r2SCAN+U gives triclinic CoHfF6 (space group P-1, no. 2) a ρ of 4.96 g/cc and an E_compound − E_competing phases of 15 meV per atom.
r2SCAN+rVV10 predicts that triclinic TaI3Br2 (space group P-1, no. 2) has a ρ of 5.52 g/cc, an E_compound − E_competing phases of 9 meV per atom and a cohesive energy per atom of 3.34 eV/atom.
GGA-PBE predicts that hexagonal K2LiBi (space group P6_3/mmc, no. 194) has a heat of formation of -0.4 eV/atom.
r²SCAN predicts that trigonal W3ReSiN3 (space group P-3m1, no. 164) has an atomic volume of 12 Å³/atom.
r2SCAN+D4 predicts that trigonal YMoBr6 (space group P321, no. 150) has a largest local moment of 1.89 μ_B and a spontaneous magnetization of 0.00 T.
a constant relaxation time in r2SCAN with spin-orbit coupling predicts that tetragonal Tl2CdSnTe4 (space group I-42m, no. 121) (temperature: 300, doping: 20) has a constant-relaxation-time thermoelectric power for 10²⁰ electrons/cm³ at room temperature of -102 uV/K and a Seebeck coefficient at room temperature and a hole concentration of 10²⁰ cm⁻³ in the constant relaxation time approximation of 69 uV/K.
G₀W₀@r2SCAN predicts that orthorhombic SrCaPb (space group Pnma, no. 62) (start: r²SCAN) has a lowest direct r2SCAN+G0W0 bandgap of 0.81 eV and a G₀W₀/r²SCAN gap difference E_g(direct) − E_g(fundamental) of 0.00 eV.
r2SCAN+D4 predicts that orthorhombic nitrosyl bromide (space group Pnma, no. 62) has a heat of formation of 0.1 eV/atom.